Calculated properties

We ran r2SCAN on HSE06 geometries on interstitial iron in beta-Si3N4 (charge +2, spin 2, about Ci symmetry, nucleus: N with 3 Si at 1.76 to 1.78 Å and 1 Fe at 2.38 Å, 2.38 Å from the atom with the most spin, mean of 6 alike) (remark: in a test radical the isotropic part was over 25% off the all-electron value) and found that its isotropic hyperfine parameter A_iso of ¹⁴N is 3.05 MHz and its ¹⁴N dipolar HFCC A_dip (A∥ = A_iso + 2A_dip) is 0.92 MHz. We ran LAK ΔSCF on r2SCAN geometries on a W atom (bonded to 2 O at 2.13 to 2.19 Å and 10 W at 2.64 to 3.25 Å; in the electrode's outer plane) in a stack of W(110)/monoclinic HfO2(010)/W(110) with an excess of 5.6 O atoms nm⁻² (remark: atoms' shifts narrowly missed their lab check; one small model of the interface) and found that its W 4f7/2 core-electron binding energy (CEBE) from the Fermi level, with one-line calibration to experiment is 31.28 eV and its W 4f core-level shift (CLS) with respect to the mean line inside the electrode is 0.13 eV. When amorphous In2O3 containing an H_i defect (180-atom sample no. 4, Fermi level at the conduction band minimum, against ½H2) is calculated with HISS (remark: a learned potential made the glass; not checked against measurements; includes a lasting rearrangement of the glass), the formation energy of a hydroxyl with two nearby trapped electrons at the most stable site in charge state -1 is -0.38 eV. When an O atom (bonded to 2 In and 1 Ga; 2.96 Å from the defect) at interstitial H (charge +1; as a hydroxyl; nearest metals In at 2.6 Å, In at 2.6 Å, Ga at 2.7 Å, In at 3.1 Å and Zn at 3.2 Å) in amorphous 10:1:1 indium-gallium-zinc oxide is calculated with r2SCAN meta-GGA (remark: not checked against measurements; a learned potential made the glass; without the cell's charged background, about 0.2 eV higher per unit of positive charge; with the core hole its sign may differ), the initial-state contribution to the O 1s binding energy shift from the average over O atoms in the defect-free film is 0.10 eV and the O 1s binding energy shift without final-state effects, relative to the same atom in the absence of the defect is 0.05 eV. We ran HSE06-D3//r2SCAN+rVV10 on SiH2(NHtBu)2 adsorbed on amorphous SiO2 with 4.1 Si-CH3 per nm² (coverage 0.69 per nm², intact) (remark: not checked against measurements; one small patch, and a learned potential made the glass) and found that its adsorption energy (negative if bound) is -0.79 eV. When the reaction O-H* + MoCl5 → O-MoCl4* + HCl at a full inhibitor layer of butanoic acid (bound by nPrCOOH + OH* → C4H7O2* + H2O; 4.5 per nm²), less one molecule per cell, on amorphous Al2O3 with 7.2×10¹⁴ OH/cm² (1.11 nm² cell, gas at 10 Pa) is calculated with transition-state theory on r2SCAN+rVV10 (remark: not checked against measurements; a surface atom is drawn up, over an unknown barrier; an unconfirmed saddle; one patch of a glass that a learned potential made; the reference layer relaxed to a lower form; the separated products may be too high; the slab has a lower form; with estimated vibrations), the common logarithm of the net per-site reaction rate in s⁻¹ at 250 °C, competition from other reactions ignored is -5.4, the common logarithm of the net per-site reaction rate in s⁻¹ at 400 °C, competition from other reactions ignored is -3.4 and the common logarithm of the net per-site reaction rate in s⁻¹ at 550 °C, competition from other reactions ignored is -2.8. When solid Ti(mmp)2(OtBu)2 (molecular crystal, space group P212121, 4 formula units per primitive cell, hypothetical packing copied from the Hf analogue, an ordered model of a disordered crystal) is calculated with rev-vdW-DF2, the mean Ti-O bond length is 2.044 Å, the shortest H···H contact between neighboring molecules is 2.14 Å, the closest intermolecular C···H contact is 2.84 Å and the closest intermolecular O···H contact is 2.63 Å. When free-standing defect-free H-phase MoS2 monolayer with one Ag adatom, at 6% biaxial tensile strain is calculated with RPBE on r2SCAN+rVV10 geometries (remark: not checked against measurements), the penetration barrier through the sheet from the landing site is 2.65 eV. When gaseous Mo(CO)(PMe3) (name: carbonyl(trimethylphosphine)molybdenum) is calculated with r2SCAN-D4//ωB97X-D3(BJ) (remark: not checked against measurements), the first vertical ionization energy is 6.06 eV, the adiabatic IP is 5.71 eV and the VEA is 0.55 eV. When Li migration by the interstitial mechanism in TiN (Fm-3m) is calculated with RPBE on r2SCAN geometries (remark: not checked against measurements), the migration barrier in all three dimensions is 1.50 eV and the highest saddle-point energy along the Li diffusion path relative to bulk Li is 5.52 eV. When the reaction [C3H7O]* + Hf(NMe2)4 → NMe2* + [C3H7O]Hf(NMe2)3 (Hf(NMe2)4 = tetrakis(dimethylamido)hafnium) at a full inhibitor layer of isopropanol (bound by iPrOH → C3H7O* + ½ H2; 3.8 per nm²) on bare Ru(0001) (1.57 nm² cell) is calculated with r2SCAN+rVV10 (remark: not checked against measurements; the separated products may be too high), the reaction energy from the separated reactants to the separated products is -0.36 eV. We ran HSE06 on r2SCAN+rVV10 geometries on a freestanding (001)-oriented monoclinic Hf0.5Zr0.5O2 (P21/c) thin film with a thickness of 6 cation layers (Hf and Zr in alternate planes, at -3% biaxial strain, bare) (remark: this method missed its lab check; the k-mesh can miss a band edge) and found that its bulk-referenced ionization potential on the side with the higher vacuum level is 8.78 eV and its ionization energy from the bulk VBM at the surface with the lower vacuum level is 8.68 eV. We ran HSE06-D3(BJ)//r2SCAN+rVV10 on the reaction CBr4(g) → CBr3* + Br* (dissociative adsorption; CBr3 goes to the As atom and Br to the Ga atom) at a threefold atom at the trench's edge and the dimer atom that it bears (bare Ga and bare As) on clean GaAs(001) beta2(2x4) (2.55 nm² cell) (remark: not checked against measurements) and found that its adsorption energy prior to reaction, negative for binding is -0.95 eV and its energy of the product relative to the separated reactants is -2.86 eV. We ran r2SCAN meta-GGA on silicon diffusing by the vacancy mechanism in ZrN (Fm-3m) (on N's site, paired with a vacancy of N) (remark: not checked against measurements) and found that its solute–vacancy binding energy (positive = attractive) is 0.18 eV. We ran a collision-limit estimate on CCSD(T)//PBE0-D3(BJ) on the gas-phase reaction ZnMe(CF3) → ZnMe + CF3 (remark: not checked against measurements) and found that its upper limit of log10 k∞ (k∞ in s⁻¹) at 200 °C is -17.5, its upper limit of log10 k∞ (k∞ in s⁻¹) at 300 °C is -11.3 and its upper limit of log10 k∞ (k∞ in s⁻¹) at 400 °C is -6.9. When the bimolecular gas-phase abstraction step SiCl3 + PtCl2(CO)2 → SiCl4 + PtCl(CO)2 is calculated with ωB97X-D3(BJ), the first reactant's reacting Pt–Cl bond length is 2.28 Å, the MBO of the reacting Pt–Cl bond in reactant 1 is 0.81 and the atomic charge of Pt in the first reactant from Hirshfeld population analysis is 0.33 e.